Calculations on Mg2SSe (P3m1) with r2SCAN yield a calculated bandgap of 3.54 eV.
Calculations on MgTlInCl4 (Cm) with HSE06 (remark: doubtful: it includes the strain energy of another functional's geometry) yield a mixing energy relative to MgTl2Cl4 and MgIn2Cl4 in the C2/m structure of 2.424 meV per atom.